{"compound": "PbAuNaTe₂", "space_group": "No. 2", "method": "HSE06", "calculated largest eigenvalue gap in the neighborhood of the Fermi level [eV]": 1.543, "calculated energy gap between occupied and unoccupied states [eV]": 1.543}
{"compound": "SiGe", "space_group": "No. 2", "method": "r2SCAN", "calculated largest eigenvalue gap in the neighborhood of the Fermi level [eV]": 0.726, "calculated energy gap between occupied and unoccupied states [eV]": 0.726, "measured": "Si0.5Ge0.5 (alloy, amorphous): optical gap = 1.43 eV (film, hydrogenated a-Si,Ge:H, about 50 at.% Ge, magnetron sputtered, Tauc plot)"}
{"compound": "Al₂Ga₂PAs₃", "space_group": "No. 8", "system": "neutral Ga vacancy (site 3 of 3), 32-atom host supercell", "method": "PBEsol", "calculated largest eigenvalue gap in the neighborhood of the Fermi level [eV]": 1.027, "calculated energy gap between occupied and unoccupied states [eV]": 0.000}
{"compound": "Nb2Co2In", "space_group": "P4/mbm", "system": "(101) surface, 7.0 Å film", "method": "HISS", "vacuum work function [eV]": 3.62}